Compound & System & Functional & Remark & Polar displacement of the metals along the armchair axis at s = 0.3 Å [Å] & Polar displacement of the metals along the armchair axis at s = 0.73 Å [Å] & Polar displacement of the metals along the armchair axis at s = 1.04 Å [Å] & Polar displacement of the metals along the armchair axis at s = 1.35 Å [Å] & Polar displacement of the metals along the armchair axis at s = 1.71 Å [Å] & Polar displacement of the metals along the armchair axis at s = 2.04 Å [Å] \\
\hline
Janus monolayer of SnS-type SnSiSe$_2$ with the SiSe half above and the SnSe half below & fixed-cell uniform switching path, s the path length in the coordinates of every atom & r2SCAN+rVV10 & not checked against measurements & 0.48 & 0.18 & 0.16 & 0.11 & 0.16 & 0.06 \\